Calculated properties

Compound  Space group  System  Functional  Volume [Å³ per atom]
orthorhombic Sc2Ni2Ge3  Cmcm  -1% biaxial strain in the (001) plane  PET-OMat-S (machine-learned potential)  15.8